Computed values

* gaseous Lu(OH)2, name: dihydroxolutetium: ωB97M-V without VV10//ωB97X-D3(BJ) permanent electric dipole moment 0.30 D
* α-Al$_2$O$_3$ (0001) (hydroxylated, bridging OH: 15.3 nm⁻²), P atom (in Cl2P; bonded to 2 Cl, and to O of the surface) of reacted PCl3 (split into Cl2P (on O) and HCl (with H from the slab, with no bond to the surface)), adsorbed at an areal density of 0.73/nm²: r2SCAN+rVV10 (remark: other products may be lower) shortest P-Cl bond distance 2.13 Å, longest P–Cl bond 2.16 Å, length of the P-O bond to the substrate 1.56 Å, height z (z = 0 at the top heavy atom of the adsorbate-free surface) 1.9 Å
* RuO$_3$ adsorbed on the Al-terminated RuAl(100) surface: rev-vdW-DF2 (remark: this method missed its lab check) adsorption energy (negative values indicate binding) -6.58 eV, formation energy with Ru(s), H$_2$O(g) and H$_2$(g) as reference states -0.52 eV
* Cu adatom on Al/Cu-terminated θ-CuAl2(101), lowest-energy displacement pattern found for the top atoms in the termination's own unit cell: r2SCAN + transition-state theory with r2SCAN vibrations (remark: this method missed its lab check on pure metals' adatoms; its lowest form is Cu on Al's site plus Al adatom; a lower path may exist; this form of the face wouldn't be stable in equilibrium; the path runs obliquely to this direction) log10 of the defect diffusivity perpendicular to [$\bar{1}$$\bar{1}$1] in cm²/s at 300 °C -11.5, log10(δD_s / cm³ s⁻¹) at 100 °C across [$\bar{1}$$\bar{1}$1], stoichiometric crystal -27.9, log10(δD_s / cm³ s⁻¹) at 300 °C across [$\bar{1}$$\bar{1}$1], stoichiometric crystal -21.5, log10(δD_s / cm³ s⁻¹) at 400 °C across [$\bar{1}$$\bar{1}$1], stoichiometric crystal -19.8
* O vacancy with 2 added H atoms near the amorphous Al$_2$O$_3$/amorphous InGa$_3$Zn$_2$O$_8$ interface, within non-crystalline InGa$_3$Zn$_2$O$_8$, 2.6 Å from interface no. 1: HSE06 hybrid DFT (remark: one site in one model; a metastable level; the passivant doesn't stay bonded at the defect; includes a wider rearrangement of the stack; an unsure charge correction; its depth differs with its charge; this method missed its lab check) (+3/+2) charge transition level above the VBM of amorphous InGa$_3$Zn$_2$O$_8$ 1.73 eV
* H/Si(100)-(2×1) (1 H per dimer atom) + HCl (5.1 nm⁻²), recoil ejection of SiCl3 from the surface, one run with SiCl$_3$ recoiling as a unit at an initial 4.402 eV along the outward normal, bound to the surface by 1 Si–Si bond, its Si starting 1.07 Å below the uppermost atom, 1.18 nm² supercell at 0 K: r2SCAN molecular dynamics atomic-sphere magnetic moment of the SiCl$_3$ group at t = 20.59 fs 0.00 μB, atomic-sphere magnetic moment of the SiCl$_3$ group at t = 44.79 fs 0.00 μB, atomic-sphere magnetic moment of the SiCl$_3$ group at t = 73.39 fs 0.00 μB, atomic-sphere magnetic moment of the SiCl$_3$ group at t = 112.99 fs 0.00 μB, atomic-sphere magnetic moment of the SiCl$_3$ group at t = 194.39 fs 0.52 μB
* gaseous AlI3, name: aluminium triiodide: r2SCAN-D4//ωB97X-D3(BJ) (remark: this method's mean absolute error is over its lab check's limit) IE_v 9.01 eV
* decomposition of surface-bound CH$_3$C(C)CH$_3$ to surface-bound CH$_3$C(C)CH$_2$ and hydrogen adatom on Ru(10$\bar{1}$1): rev-vdW-DF2 (remark: not checked against measurements) ΔE of reaction with adsorbates at infinite separation -0.50 eV
* polar orthorhombic (Pca21) Hf0.5Zr0.5O2 with Y on 6.25% of the cation sites and Ta on 6.25% of the cation sites, (001) film at +2% biaxial strain, one quasi-random Hf14Zr14Y2Ta2O64 cell, single domain, axis 1 the long one and 3 along the polarization as counted from fluorite: DFT (PBEsol) (remark: not checked against measurements) effective piezoelectric coefficient d$_{33}$,f of a clamped film along the film normal -6.52 pm/V
* breakdown of WO$_2$(C$_2$H$_4$)Cl already adsorbed on tungsten (110) into WO$_2$Cl* and C$_2$H$_4$*: harmonic transition-state theory on optB88-vdW//rev-vdW-DF2 (remark: the same calculation in rev-vdW-DF2 missed its lab check on barriers) log10 of the forward rate constant in s⁻¹ at 200 °C 4.7, log10 of the forward rate constant in s⁻¹ at 300 °C 6.2, log10 of the forward rate constant in s⁻¹ at 400 °C 7.2, base-10 logarithm of the per-site reverse rate constant in s⁻¹ at 300 °C and unit coverages 2.3
* amorphous Ga2O3, Ga atom (with a share of the trapped electrons; neighbours O at 1.87, 1.87 and 1.97 Å; nearest metal Ga at 2.45 Å; 1.27 Å from the defect) at an O vacancy (charge 0; the missing O was bonded to 3 Ga; nearest metals Ga at 1.3 Å, Ga at 1.7 Å, Ga at 3.0 Å, Ga at 3.2 Å and Ga at 3.3 Å): LAK ΔSCF on r2SCAN geometries (remark: not checked against measurements; a learned potential made the glass; includes a lasting rearrangement of the glass) Ga 2p core-level shift (CLS) from the mean Ga binding energy in the pristine film 0.02 eV
* the gas-phase dissociative electron attachment e⁻ + Ti(vinyl)Cl3 → TiCl3⁻ + C2H3: PBE0-D3(BJ)//ωB97X-D3(BJ) (remark: not checked against measurements) thermochemical onset at 0 K 0.44 eV